Calculations on Al1 Cl4 In1 [#14] with hybrid DFT (HSE06) yield a theoretical minimum direct band gap of 5.01 eV and a theoretical SOC-corrected band gap of 4.94 eV.
Calculations on K2BaGa4Si8Te24 [P222] with r2SCAN+rVV10 yield a modulus of rigidity (G) of 8 GPa and a Young's modulus E of 20 GPa.
With DFT (r2SCAN), we obtain for a (001) slab of Ca1 H2 O4 Sr1 [#11] a VBM depth below vacuum of 3.83 eV.
Calculations on (As4S6)(S8)3 [P1] with r2SCAN+D4 yield a density of 2.19 g/cm3 and a formation energy with respect to competing phases of 34 meV/atom.
With DFT-PBEsol, we obtain for the (001) surface of ThTaN3 [Pmn21] a surface energy σ of 1.65 J/m^2.
With DFT (r2SCAN), we obtain for V(N)[0] in In6 N4 Ni13 Pd4 Pt1 [#123] (N-rich) a defect formation energy of 0.43 eV.
With hybrid DFT (HSE06), we obtain for Al1 O6 Sm3 [#36] (remark: 4f levels left out) a theoretical minimum direct band gap of 5.99 eV.
With DFT (r2SCAN), we obtain for Al1 Be1 O4 V1 [#62] a bulk elastic modulus of 225 GPa.
Calculations on Ba7Cl2F12 [P-6] with DFT (r2SCAN) yield a ΔHf of -4.03 eV/atom.
With hybrid DFT (HSE06), we obtain for F4 Ge1 Sn1 [#39] a theoretical minimum direct band gap of 5.13 eV and a theoretical SOC-corrected band gap of 5.12 eV.
Calculations on PbZnAlF7 [C2/c] with hybrid DFT (HSE06) yield a theoretical electronic band gap of 6.91 eV.
Calculations on a (100) slab of Ca3 O8 V2 [#70] with DFT (r2SCAN) yield a surface energy σ of 1.13 J/m^2.
Calculations on Mo1 O6 Te1 [#14] with DFT (r2SCAN) yield a ΔHf of -1.49 eV/atom.
Calculations on N1 Nd5 Se4 [#166] with DFT (r2SCAN) (remark: 4f moments left out) yield a magnetization M of 0.00 μB per atom.
With DFT (r2SCAN), we obtain for the (11-28) surface of RbZnP [P63/mmc] a surface energy σ of 0.47 J/m^2.
With r2SCAN+U, we obtain for the (01-12) surface of ilmenite NiTiO3 [R-3] (on: cation) (remark: with the H2O split) a H₂O adsorption energy (ΔE_ads) at a cationic metal or metalloid center of -1.48 eV and a cation-site adsorption energy of H₂O relative to that of NH₃ of -0.10 eV.
Calculations on a (11-22) slab of B1 Pt2 [#164] with vdW-DF-cx yield a surface energy σ of 1.66 J/m^2.
With DFT (r2SCAN), we obtain for As1 Li1 O6 Te1 [#149] an elongation ratio of the Wulff shape of 1, an equilibrium crystal shape (ECS) flatness of 3.8, a percentage area of the main crystallographic form in the equilibrium habit of 56 %, an area-weighted mean surface energy from the Wulff construction of 0.54 J/m^2, a formation energy ΔEf for a 5 nm crystallite of -1.308 eV/atom and a sphericity of the equilibrium crystal shape of 0.71.
With G₀W₀@r2SCAN (with r2SCAN's spin-orbit coupling added), we obtain for Ba4 Pt1 Se3 [#221] a theoretical Eg^dir (G0W0+SOC) of 3.01 eV and a theoretical Eg,dir − Eg (G0W0+SOC) of 0.07 eV.
Calculations on C6 Ga3 Hf10 Sn2 [#187] with DFT (r2SCAN) yield a magnetization M of 0.00 μB per atom.
Calculations on Ni1 Pd2 Ti1 [#63] with DFT (r2SCAN) yield a modulus of rigidity (G) of 92 GPa and a Young's modulus E of 239 GPa.
Calculations on spinel Y₂CdS₄ [#227] (start: r²SCAN) with G₀W₀@r2SCAN yield a minimum direct G0W0 band gap (r2SCAN starting point) of 2.70 eV and a r2SCAN-based G0W0 direct–fundamental gap difference of 0.00 eV.
With r2SCAN+rVV10, we obtain for In1 Se2 Tl1 [#15] a modulus of rigidity (G) of 11 GPa and a Young's modulus E of 28 GPa.
Calculations on Ca5 In2 Te6 [#166] with DFT (r2SCAN) yield a modulus of rigidity (G) of 24 GPa and a Young's modulus E of 59 GPa.